Task: estimate the HSE06 result for the (C_Si–Cu_i) defect complex in quartz (SiO2) [P3_221, trigonal] (minimum-energy configuration at every charge state) (remark: the supercell may bias an open shell's anisotropy; not checked against measurements).
Answer: lowest diagonal component of the elastic dipole tensor in its principal axes, for charge state +2 and a Fermi level at the valence band edge (positive if it swells the crystal) -8.7 eV, P2 (principal elastic dipole components ordered P1 ≤ P2 ≤ P3, positive = expansive), q = +2, EF = E_VBM -6.8 eV and largest principal elastic dipole component, q = +2, Fermi level referenced to and set at the VBM (positive sign for lattice dilation) 6.8 eV

Task: estimate the RPBE on rescaled rev-vdW-DF2 geometries result for Ta_Al in the topmost plane of θ-CuAl2(001) (Al termination) (remark: the same calculation in rev-vdW-DF2 missed its lab check on pure metals).
Answer: substitutional energy of Ta at the Al site (μ_Ta and μ_Al from the pure solids) 1.13 eV and segregation energy relative to the equivalent site 4.7 Å below the surface (negative if this site is favored) 0.68 eV

Q: What does LDA give for Hf0.5Zr0.5O2 in space group Pca2₁ (No. 29) ((001) film, -2% biaxial strain, one Hf16Zr16O64 SQS) (remark: not checked against measurements)?
A: The lattice parameter a is 5.094 Å, the unit-cell edge b is 4.897 Å and the cell parameter c is 5.087 Å.

Task: estimate the LDA on r2SCAN geometries result for slip on (010) with slip vector [100] in tetragonal NbAs [I4_1md, tetragonal] (interlayer distance across the slip plane: 1.73 Å) (remark: not checked against measurements).
Answer: unstable stacking fault energy γ_usf with in-plane relaxation also allowed 2193 mJ/m²

Task: estimate the ωB97M(2) with measured sublimation enthalpies result for the reaction MoOCl3(g) + NH3(g) → Mo(s) + 1/2 N2(g) + 1/2 O2(g) + 3 HCl(g) (remark: the same calculation in ωB97M-V missed its lab check).
Answer: reaction enthalpy at 298 K 2.67 eV

Task: estimate the ωB97M-V//ωB97X-D3(BJ) result for the gas-phase dissociation VCl3(NMe2)⁻ → VCl2(NMe2) + Cl⁻ (remark: not checked against measurements).
Answer: energy of dissociation at 0 K 2.81 eV

Task: estimate the r2SCAN-D4/SMD//B3LYP-D4 result for the aqueous cleavage of the Si-N bond of Si(CH2SiH3)(OH)2-NHSiH3 (a cluster model of SiCN) by HF with H3O⁺ (3 further explicit waters, etchant at 1 mol/L, its parts already together, associative path) (remark: this method missed its lab check).
Answer: G_rel of the reactant complex (RC) at 25 °C, with the infinitely separated reactants set to zero 11.9 kJ/mol, ΔG‡(TS1) vs. separated reactants (Si–F formation, 25 °C) 25.2 kJ/mol, free energy of the adduct intermediate relative to the isolated reactants at 25 °C -9.7 kJ/mol, free energy of the second transition state (Si–N bond breaking) relative to the isolated reactants at 25 °C -4.6 kJ/mol and ΔGPC relative to isolated reactants (T = 25 °C) -66.8 kJ/mol

Q: What does scalar-relativistic r2SCAN give for the isolated neutral Cr–Cs diatomic system (lowest-energy state found, with respect to the isolated atoms) (remark: not checked against measurements)?
A: The pair interaction energy at an interatomic distance of 0.7 Å is 650.0 eV, the pair interaction energy at an interatomic distance of 0.8 Å is 408.3 eV, the pair interaction energy at an interatomic distance of 0.9 Å is 264.6 eV, the pair interaction energy at an interatomic distance of 1 Å is 170.9 eV, the pair interaction energy at an interatomic distance of 1.1 Å is 111.8 eV and the pair interaction energy at an interatomic distance of 1.2 Å is 75.36 eV.

Task: estimate the PBEsol result for the band of the bend of OH bonded to Si (mixed with the motion of the slab's own bonds; 2 modes per cell) at the reacting site before the step O-H* + Hf(NEtMe)4 → O-Hf(NEtMe)3* + HNEtMe on Si(100)-(2×1) surface made up of H–Si–Si–OH dimers with all OH groups on one side of the row (in-plane cell area of 1.2 nm²) (remark: not checked against measurements; rough, from few k-points).
Answer: infrared band strength per cell, summed over the two in-plane axes 220 km/mol

Task: estimate the transition-state theory on HSE06-D3(BJ)//r2SCAN+rVV10 result for the reaction WCl4* + H2 → WHCl3* + HCl on non-crystalline Si3N4 with 4.3 NH2 and 4.3 NH groups per square nanometre and WCl4 grafted onto N by reaction of WCl5 with a surface N-H group (HCl released) (10 Pa gas pressure, 1.16 nm² cell) (remark: not checked against measurements; its edge-sharing tetrahedra may be unusually reactive; one patch of a glass that a learned potential made; the slab has a lower form).
Answer: log10 of the net rate per site in s⁻¹ at 150 °C, ignoring competing reactions -11.9, log10 of the net rate per site in s⁻¹ at 250 °C, ignoring competing reactions -9.2, log10 of the net rate per site in s⁻¹ at 350 °C, ignoring competing reactions -7.3 and log10 of the net rate per site in s⁻¹ at 450 °C, ignoring competing reactions -6.0

Task: estimate the PBE0-D3(BJ)//ωB97X-D3(BJ) result for the splitting of a free TaH4 molecule into neutral TaH3 and H fragments (remark: not checked against measurements).
Answer: BDE at 0 K 2.90 eV

Task: estimate the scalar-relativistic PBE0 result for the isolated neutral Cl–V diatomic system (CM-frame energies, classical scattering off the repulsive wall of the lowest electronic state found) (remark: not checked against measurements).
Answer: momentum-transfer cross section at 100 eV 3.19 Å², momentum-transfer cross section at 300 eV 1.89 Å², momentum-transfer cross section at 1000 eV 0.918 Å² and momentum-transfer cross section at 3000 eV 0.414 Å²

Task: estimate the scalar-relativistic LDA result for the isolated neutral Ca–Pd diatomic system (lowest-energy state found, with respect to the isolated atoms) (remark: not checked against measurements).
Answer: pair interaction energy at an interatomic distance of 0.25 Å 9549.4 eV, pair interaction energy at an interatomic distance of 0.3 Å 6367.3 eV, pair interaction energy at an interatomic distance of 0.35 Å 4295.8 eV, pair interaction energy at an interatomic distance of 0.4 Å 2996.0 eV, pair interaction energy at an interatomic distance of 0.45 Å 2159.3 eV and pair interaction energy at an interatomic distance of 0.5 Å 1595.6 eV

Q: What does r2SCAN on r2SCAN+rVV10 geometries give for an O atom (bonded to C and Si, and to Rh of the surface; one of 3 alike) of intact adsorbed Si(OEt)4 on bare Rh(111) (coverage 1.01 per nm²)?
A: The Bader charge on O in the ground state is -1.37 e and the difference between the highest and lowest initial-state O 1s shifts of like atoms is 0.07 eV.

Task: estimate the LAK on r2SCAN geometries result for a Zn atom (bonded to 6 O; 2.97 Å from the defect) at interstitial H (charge +1; as a hydroxyl; nearest metals Ga at 2.3 Å, Ga at 2.3 Å, Zn at 2.7 Å, In at 2.8 Å and Zn at 3.0 Å) in amorphous phase of In-Ga-Zn-O with 2:1:2 cation stoichiometry (remark: such values missed their lab check; a learned potential made the glass).
Answer: C_Q (e²qQ/h) of ⁶⁷Zn 7.7 MHz

Q: What does rev-vdW-DF2 give for dissociation of adsorbed CH3CH(O)CH2NCH into adsorbed CH3CH(O)CH2NC and an adsorbed H atom on Ni-terminated δ-Ni2Si(100) (axes b < a < c)?
A: The C-H bond length in the transition state (breaking bond) is 1.56 Å, the ν‡ (magnitude of the imaginary frequency, fixed slab) is 640 1/cm, the q_ads(TS), net Bader charge is -1.43 e and the zero-point energy contribution to the forward activation barrier is -0.17 eV.